Q: What does r2SCAN give for EuMgPd [Pnma, orthorhombic]?
A: The bulk modulus B0 is 53 GPa.

Q: What does r2SCAN give for Ba2ScPt7As3 [I-4m2, tetragonal]?
A: The bulk modulus B0 is 123 GPa.

Task: estimate the r2SCAN+rVV10 result for Hg3S2F2 [I213, cubic].
Answer: bulk modulus B0 48 GPa

Task: estimate the r2SCAN result for Ti11O18 [P1, triclinic].
Answer: bulk modulus B0 206 GPa

Q: What does r2SCAN give for SrAu2 [Imma, orthorhombic]?
A: The bulk modulus B0 is 58 GPa.

Task: estimate the r2SCAN+U+rVV10 result for Mn7Sb10O18Br8 [P-1].
Answer: bulk modulus B0 29 GPa

Task: estimate the r2SCAN+rVV10 result for CoPt3 [Pm-3m].
Answer: bulk modulus B0 255 GPa

Q: What does r2SCAN give for Fe53Ni [R32, rhombohedral]?
A: The bulk modulus B0 is 164 GPa.